{"compound": "AgPdSc", "space_group": "Cmcm", "system": "neutral silver-on-palladium antisite, supercell size: 36 atoms", "method": "HSE06", "electronic DOS in a window of about ±0.4 eV centered on the Fermi energy [states/eV per atom]": 0.376}
{"compound": "SnNi8As2", "space_group": "P-1", "method": "r²SCAN", "a-axis length [Å]": 4.464, "cell length b [Å]": 5.036, "unit-cell parameter c [Å]": 6.771, "density [g cm⁻³]": 9.147, "mean distance to the closest neighbouring atom [Å]": 2.329, "minimum atomic pair distance r_min [Å]": 2.267}
{"compound": "InAl3O6", "space_group": "Cm", "method": "HSE03", "computed E_gap [eV]": 4.8}
{"compound": "WTaS3Se", "space_group": "Pm", "system": "free-standing 2D crystal, 1 layer thick", "method": "rev-vdW-DF2", "remark": "doubtful: it includes the strain energy of another functional's geometry", "E_f [eV per atom]": -0.9}
{"compound": "HfMn4Ga", "space_group": "F-43m", "system": "neutral Hf vacancy, 24-atom cell", "method": "r²SCAN", "remark": "doubtful: the cell may not be fully relaxed", "electronic DOS in a window of about ±0.4 eV centered on the Fermi energy [states/eV per atom]": 1.056, "spin polarization near the Fermi level [%]": 14.77, "total spin moment per cell [μB]": 31.07, "maximum spin magnetic moment on a single atom [μB]": 2.570}
{"compound": "CoLa3", "space_group": "Pnma", "system": "(001) surface, d_slab = 6.5 Å", "method": "r²SCAN", "electronic DOS in a window of about ±0.2 eV centered on the Fermi energy [states/eV per atom]": 1.260}
{"compound": "IrSc6Te2", "space_group": "P31m", "system": "tellurium-site selenium, site fraction 1/12", "method": "LDA", "remark": "doubtful: it includes the strain energy of another functional's geometry", "substitution energy E_sub [eV]": -0.5}
{"compound": "ZrSnCl6", "space_group": "R-3", "system": "tin-site aluminum, site fraction 1/4", "method": "PET-OMat-S (machine-learned potential)", "substitution energy E_sub [eV]": -0.9}
{"compound": "Co6BGe2", "space_group": "P-62m", "method": "PBEsol+SOC", "electronic DOS in a window of about ±0.4 eV centered on the Fermi energy [states/eV per atom]": 1.170, "maximum spin magnetic moment on a single atom [μB]": 0.992, "maximum absolute local orbital moment [μB]": 0.044}
{"compound": "Tl2YNaCl6", "space_group": "R-3", "system": "(11-20) surface, d_slab = 11.3 Å", "method": "LAK", "computed E_gap [eV]": 4.2}
{"compound": "Sn5Ge3Si6", "space_group": "P1", "system": "neutral silicon vacancy (next to 1 Ge and 3 Si), supercell size: 28 atoms", "method": "r²SCAN", "computed electronic gap between occupied and empty levels [eV]": 0.000}
{"compound": "VNiNa2F7", "space_group": "Imma", "system": "neutral vanadium vacancy, supercell size: 44 atoms", "method": "r²SCAN", "remark": "not the ground state", "maximum spin magnetic moment on a single atom [μB]": 1.679}
{"compound": "CsBrF6", "space_group": "R-3m", "system": "bromine-site chlorine, site fraction 1/4", "method": "r²SCAN", "substitution energy E_sub [eV]": 2.5}
{"compound": "NbW3Mo6", "space_group": "P21/m", "method": "PBEsol", "lowest q = 0 optical phonon frequency ν_opt (minus sign if imaginary) [1/cm]": 112.2}
{"compound": "TaNi2Al3", "space_group": "P4/mmm", "system": "(110) surface, 4.0 Å film", "method": "r²SCAN", "remark": "doubtful", "electronic DOS in a window of about ±0.2 eV centered on the Fermi energy [states/eV per atom]": 0.520}
{"compound": "NiCu3AgCa", "space_group": "Cm", "method": "SevenNet-0 (machine-learned potential)", "Θ_D (elastic) [K]": 294.5}
{"compound": "PtCl2Br2", "space_group": "P-1", "system": "Te substituting for Br, 1 in 14", "method": "LDA", "total spin moment per cell [μB]": 0.998, "maximum spin magnetic moment on a single atom [μB]": 0.341}
{"compound": "AlCo7", "space_group": "Fm-3m", "system": "cobalt-site iridium (next to 12 Co), site fraction 1/28", "method": "HSE06", "remark": "doubtful: it includes the strain energy of another functional's geometry", "substitution energy E_sub [eV]": -0.1}
{"compound": "Sc4ZnN3", "space_group": "P63/mmc", "system": "C substituting for N (site 2 of 2), 16.7% C", "method": "BEEF-vdW", "electronic DOS in a window of about ±0.4 eV centered on the Fermi energy [states/eV per atom]": 0.426}
{"compound": "wurtz-stannite ZnCu2SiS4", "system": "zinc-site scandium, site fraction 1/4", "method": "evGW0@r2SCAN", "computed largest energy gap near the Fermi level [eV]": 1.787, "experimental value": "undoped ZnCu2SiS4 (orthorhombic, wurtzite-derived, Pmn21): band gap = 3.25 eV"}
{"compound": "AuSrP", "space_group": "P63/mmc", "system": "(11-20) surface, d_slab = 4.3 Å", "method": "PET-OMat-S (machine-learned potential)", "surface energy [J/m^2]": 0.7}
{"compound": "Sr2CoZnO2Se2", "space_group": "Cm", "system": "neutral O interstitial, 32-atom cell, from the pure elements", "method": "r2SCAN+rVV10", "remark": "doubtful: it includes the strain energy of another functional's geometry", "ΔE_f [eV]": -0.7}
{"compound": "KHBr2", "space_group": "I4/mcm", "system": "bromine-site selenium, site fraction 1/16", "method": "r2SCAN+rVV10", "computed largest energy gap near the Fermi level [eV]": 3.945, "computed electronic gap between occupied and empty levels [eV]": 0.481}
{"compound": "TiSi", "space_group": "Cmcm", "system": "(010) surface, d_slab = 14.0 Å", "method": "PBEsol", "electronic DOS in a window of about ±0.2 eV centered on the Fermi energy [states/eV per atom]": 0.787}